First-principles data

## Rh2Te (P31m), neutral V_Te (site 2 of 2), 27-atom cell, Rh-rich
HSE06 hybrid DFT results
remark: doubtful: it includes the strain energy of another functional's geometry
E_f: 3.48 eV

## Fe10O11 (P-1), Os_Fe (site 3 of 5), 1 in 20
HSE06 hybrid DFT results
remark: not the ground state; doubtful: it includes the strain energy of another functional's geometry
substitution energy E_sub: 3.66 eV

## FeCoGaSi (F-43m)
DFT (PBEsol) results
DOS near EF (about ±0.4 eV): 0.592 states/eV per atom

## CsBr2 (C2/m)
HSE06 hybrid DFT results
bulk modulus: 8 GPa